Formula, Symmetry, Case, Theory, Remark, Result
3C-gallium phosphide, -, "Ru_Ga center, with the pure elements as reservoirs", rev-vdW-DF2 with HSE06 band edges, not checked against measurements, formation energy with Fermi level in mid gap 1.79 eV; most stable charge with Fermi level in mid gap 0.00 e
Si2CN4, Aea2, "Al on C's site, with the pure elements as reservoirs", hybrid DFT (HSE06), not checked against measurements, formation energy with Fermi level in mid gap 1.97 eV; most stable charge with Fermi level in mid gap -1 e; formation energy with Fermi level at valence band top (charge +3) -1.26 eV; formation energy with Fermi level at valence band top (charge 0) 2.70 eV; formation energy with Fermi level at valence band top (charge -1) 4.87 eV
HfZrO4, Cmmm, "interstitial F, with the pure elements as reservoirs", r2SCAN with HSE06 band edges, a lower state may be missing; not checked against measurements, formation energy with Fermi level in mid gap -1.33 eV; most stable charge with Fermi level in mid gap -1 e
hexagonal lanthanum oxide, -, "Nb_La center, with the pure elements as reservoirs", r2SCAN with HSE06 band edges, not checked against measurements, formation energy with Fermi level in mid gap 1.80 eV; most stable charge with Fermi level in mid gap 2 e
cubic diamond (carbon), -, "Ru_C center, with the pure elements as reservoirs", rev-vdW-DF2 with HSE06 band edges, not converged with the cell's size; not checked against measurements, formation energy with Fermi level in mid gap 9.25 eV; most stable charge with Fermi level in mid gap 0.00 e
bixbyite indium oxide, Ia-3, "Si_i center, with the pure elements as reservoirs", r2SCAN with HSE06 band edges, a lower state may be missing; an unsure finite-size correction; not checked against measurements, formation energy with Fermi level in mid gap -4.58 eV; most stable charge with Fermi level in mid gap 4 e
ScAl7N8, Cm, "interstitial H, an ordered alloy, with the pure elements as reservoirs", r2SCAN with HSE06 band edges, a lower state may be missing; not checked against measurements, formation energy with Fermi level in mid gap 0.85 eV; most stable charge with Fermi level in mid gap 1 e
2H-molybdenum diselenide, -, "Si_Se center, with the pure elements as reservoirs", r2SCAN+rVV10 with HSE06 band edges, not checked against measurements, formation energy with Fermi level in mid gap 2.76 eV; most stable charge with Fermi level in mid gap -1 e
rutile titania, -, "K substitutional on Ti, Δμ_i = 0 for all elements, relative to the elemental phases", rev-vdW-DF2 with HSE06 band edges, not converged with the cell's size; not checked against measurements, formation energy with Fermi level in mid gap 8.37 eV; most stable charge with Fermi level in mid gap -3 e
3C-silicon carbide, -, "Rh_Si center, with the pure elements as reservoirs", hybrid DFT (HSE06), a lower state may be missing; a hybrid suits this metal reservoir poorly; not checked against measurements, formation energy with Fermi level in mid gap 3.72 eV; most stable charge with Fermi level in mid gap 1 e; formation energy with Fermi level at valence band top (charge +1) 2.60 eV; formation energy with Fermi level at valence band top (charge 0) 4.29 eV; formation energy with Fermi level at valence band top (charge -1) 6.47 eV
monoclinic YAl3N4, Cm, "Mg_Y center, an ordered alloy, with the pure elements as reservoirs", r2SCAN with HSE06 band edges, not checked against measurements, formation energy with Fermi level in mid gap 0.93 eV; most stable charge with Fermi level in mid gap -1 e
α-arsenic telluride, C2/m, "I_Te center, on the 4i site with 3 As neighbours at a mean 2.82 Å, with the pure elements as reservoirs", r2SCAN+rVV10 with HSE06 band edges, a lower state may be missing; not checked against measurements, formation energy with Fermi level in mid gap 0.19 eV; most stable charge with Fermi level in mid gap 1 e
cassiterite (stannic oxide), -, "Er substitutional on Sn, Δμ_i = 0 for all elements, relative to the elemental phases", hybrid DFT (HSE06), a lower state may be missing; the guest's 4f shell is frozen; not checked against measurements, formation energy with Fermi level in mid gap -2.78 eV; most stable charge with Fermi level in mid gap -1 e; formation energy with Fermi level at valence band top (charge +1) -1.96 eV; formation energy with Fermi level at valence band top (charge 0) -1.85 eV; formation energy with Fermi level at valence band top (charge -1) -1.35 eV
zinc-blende indium antimonide, -, "Zn_In center, with the pure elements as reservoirs", hybrid DFT (HSE06), an unsure finite-size correction; not checked against measurements, formation energy with Fermi level in mid gap 0.40 eV; most stable charge with Fermi level in mid gap -1 e; formation energy with Fermi level at valence band top (charge -1) 0.58 eV
monoclinic gallium oxide, -, "Ta_i center, with the pure elements as reservoirs", rev-vdW-DF2 with HSE06 band edges, a lower state may be missing; an unsure finite-size correction; not checked against measurements, formation energy with Fermi level in mid gap -1.38 eV; most stable charge with Fermi level in mid gap 5 e
alpha-Al2O3, R-3c, "As on O's site, with the pure elements as reservoirs", hybrid DFT (HSE06), not checked against measurements, formation energy with Fermi level in mid gap 12.33 eV; most stable charge with Fermi level in mid gap 0.00 e; formation energy with Fermi level at valence band top (charge +3) 1.53 eV; formation energy with Fermi level at valence band top (charge +1) 8.51 eV; formation energy with Fermi level at valence band top (charge 0) 12.33 eV; formation energy with Fermi level at valence band top (charge -1) 16.95 eV
cuprite (cuprous oxide), -, "Pd_Cu center, with the pure elements as reservoirs", hybrid DFT (HSE06), a hybrid suits this metal reservoir poorly; not checked against measurements, formation energy with Fermi level in mid gap 0.58 eV; most stable charge with Fermi level in mid gap 0.00 e; formation energy with Fermi level at valence band top (charge +1) 0.43 eV; formation energy with Fermi level at valence band top (charge 0) 0.58 eV; formation energy with Fermi level at valence band top (charge -1) 1.84 eV
wurtzite indium nitride, P63mc, "vanadium-for-In substitution, with the pure elements as reservoirs", hybrid DFT (HSE06), an unsure finite-size correction; a hybrid suits this metal reservoir poorly; not checked against measurements, formation energy with Fermi level in mid gap -3.88 eV; most stable charge with Fermi level in mid gap 2 e; formation energy with Fermi level at valence band top (charge +2) -4.56 eV
ferroelectric orthorhombic zirconia, -, "Al_i center, with the pure elements as reservoirs", rev-vdW-DF2 with HSE06 band edges, a lower state may be missing; not checked against measurements, formation energy with Fermi level in mid gap -0.17 eV; most stable charge with Fermi level in mid gap 3 e
2H-MoS2, P63/mmc, "interstitial Mg, with the pure elements as reservoirs", r2SCAN+rVV10 with HSE06 band edges, a lower state may be missing; not checked against measurements, formation energy with Fermi level in mid gap -0.27 eV; most stable charge with Fermi level in mid gap 2 e
YAG garnet, -, "Mg_i center, with the pure elements as reservoirs", r2SCAN with HSE06 band edges, a lower state may be missing; not checked against measurements, formation energy with Fermi level in mid gap 0.72 eV; most stable charge with Fermi level in mid gap 2 e
monoclinic ordered Ga0.125Al0.875N, Cm, "La_Ga center, an ordered alloy, with the pure elements as reservoirs", r2SCAN with HSE06 band edges, not converged with the cell's size; not checked against measurements, formation energy with Fermi level in mid gap 1.58 eV; most stable charge with Fermi level in mid gap 0.00 e
tellurobismuthite (bismuth(III) telluride), -, "Al substitutional on Bi, Δμ_i = 0 for all elements, relative to the elemental phases", rev-vdW-DF2 with HSE06 band edges, not checked against measurements, formation energy with Fermi level in mid gap -0.09 eV; most stable charge with Fermi level in mid gap 0.00 e
diamond cubic silicon, Fd-3m, "C_i center, with the pure elements as reservoirs", hybrid DFT (HSE06), a lower state may be missing; not checked against measurements, formation energy with Fermi level in mid gap 3.90 eV; most stable charge with Fermi level in mid gap 0.00 e; formation energy with Fermi level at valence band top (charge +1) 3.54 eV; formation energy with Fermi level at valence band top (charge 0) 3.90 eV; formation energy with Fermi level at valence band top (charge -1) 4.96 eV
orthorhombic tantalum(V) nitride (Ta3N5), Cmcm, "Mg_i center, with the pure elements as reservoirs", r2SCAN with HSE06 band edges, a lower state may be missing; not checked against measurements, formation energy with Fermi level in mid gap -2.46 eV; most stable charge with Fermi level in mid gap 2 e
B-niobium pentoxide, -, "Si_O center, on the 8f site with 2 Nb neighbours at a mean 1.94 Å, with the pure elements as reservoirs", rev-vdW-DF2 with HSE06 band edges, a lower state may be missing; an unsure finite-size correction; not checked against measurements, formation energy with Fermi level in mid gap -3.23 eV; most stable charge with Fermi level in mid gap 6 e
ferroelectric orthorhombic hafnium oxide, -, "H_i center, with the pure elements as reservoirs", rev-vdW-DF2 with HSE06 band edges, a lower state may be missing; not checked against measurements, formation energy with Fermi level in mid gap 0.60 eV; most stable charge with Fermi level in mid gap 1 e
zinc-blende Ge0.5Si0.5, F-43m, "P_Ge center, with the pure elements as reservoirs", rev-vdW-DF2 with HSE06 band edges, not checked against measurements, formation energy with Fermi level in mid gap 0.17 eV; most stable charge with Fermi level in mid gap 1 e
rhombohedral antimony telluride, R-3m, "Ge_Te center, on the 6c site with 3 Sb neighbours at a mean 3.00 Å, with the pure elements as reservoirs", hybrid DFT (HSE06), an unsure finite-size correction; not checked against measurements, formation energy with Fermi level in mid gap 0.82 eV; most stable charge with Fermi level in mid gap -2 e; formation energy with Fermi level at valence band top (charge -2) 1.25 eV
magnesium aluminate spinel, -, "La_Al center, with the pure elements as reservoirs", r2SCAN with HSE06 band edges, not converged with the cell's size; not checked against measurements, formation energy with Fermi level in mid gap 3.24 eV; most stable charge with Fermi level in mid gap 0.00 e
monoclinic ordered In0.125Al0.875N, Cm, "P_Al center, an ordered alloy, on the 2a site with 4 N neighbours at a mean 1.91 Å, with the pure elements as reservoirs", rev-vdW-DF2 with HSE06 band edges, not checked against measurements, formation energy with Fermi level in mid gap 2.96 eV; most stable charge with Fermi level in mid gap 2 e
tetragonal ordered Ge0.25Si0.75, P-4m2, "Pt_Si center, an ordered alloy, on the 1c site with 4 Si neighbours at a mean 2.36 Å, with the pure elements as reservoirs", rev-vdW-DF2 with HSE06 band edges, not checked against measurements, formation energy with Fermi level in mid gap 0.25 eV; most stable charge with Fermi level in mid gap 0.00 e